Q: What does HSE06 on r²SCAN+rVV10 geometries give for an unsupported 8-cation-layer (101) slab cleaved from ferroelectric o-HfO2 (Pca21) (polar axis c, with 1 HF taken up on each face per 36 Å² cell) (remark: not checked against measurements; sensitive to the arrangement of H; the k-mesh can miss a band edge)?
A: The electron affinity (from the bulk band edge, polarization's positive face) is 1.26 eV and the electron affinity (from the bulk band edge, polarization's negative face) is 4.03 eV.

Q: What does one-shot HSE06 on r²SCAN+rVV10 orbitals and geometries give for an unsupported 8-cation-layer (011) slab cleaved from ferroelectric o-ZrO2 (Pca21) (polar axis c, with 1 × (F⁻ added on the positive face and H⁺ added on the negative face) per 38 Å² cell) (remark: not checked against measurements; sensitive to the arrangement of H; the k-mesh can miss a band edge)?
A: The electron affinity (from the bulk band edge, polarization's positive face) is 3.63 eV and the electron affinity (from the bulk band edge, polarization's negative face) is 1.25 eV.

Task: estimate the HSE06 on r²SCAN+rVV10 geometries result for a free-standing Hf0.5Zr0.5O2 slab (parent phase: monoclinic P21/c, orientation: (100), cation layers: 6) (Hf and Zr in alternate planes, bare) (remark: not checked against measurements; the k-mesh can miss a band edge).
Answer: electron affinity (from the bulk band edge, mean of both faces) 3.21 eV